According to rVV10, ordered BiSbSe0.5Te2.5 (C2/m) has a bulk modulus of 34 GPa.
According to PBEsol, Sr2ScAlO6 (Fm-3m) has a bulk modulus of 147 GPa.
At the PET-MAD-S 1.6+D3(BJ) (machine-learned potential) level, Fr2CuAgTiS4 (C222) shows a bulk modulus of 30 GPa.
At the LDA level, NaCuS (P6_3/mmc) shows a bulk modulus of 58 GPa.
At the PET-OMat-S (machine-learned potential) level, ordered SrPdMnSi1.5Ge0.5 (C2) shows a bulk modulus of 85 GPa.
According to PBEsol, MgSiF6 (R-3) has a bulk modulus of 27 GPa.
At the N12 level, Mo3Sn (P4/mmm) shows a bulk modulus of 220 GPa.
According to PBEsol, Mg3NiSc4 (Im-3m) has a bulk modulus of 62 GPa.
According to PET-OMat-S (machine-learned potential), K3AgC4N4 (R3c) has a bulk modulus of 17 GPa.
At the B3LYP level, RbFeF6 (R-3m) shows a bulk modulus of 13 GPa.
At the PBEsol level, ZrMo3CN3 (P3m1) shows a bulk modulus of 335 GPa.
At the PET-OMat-S (machine-learned potential) level, CuAl2PS2 (I-4m2) shows a bulk modulus of 81 GPa.
At the PBEsol level, GaWCN (P3m1) shows a bulk modulus of 211 GPa.
According to BEEF-vdW, HfPt2S4Se2 (P-3m1) (remark: doubtful: it relaxed to a cell whose proportions differ from the given one's by over 8%) has a bulk modulus of 26 GPa.
According to PBEsol, TiZr2Pt (Ama2) has a bulk modulus of 150 GPa.
According to PBEsol, B2NP (Pmc2_1) has a bulk modulus of 235 GPa.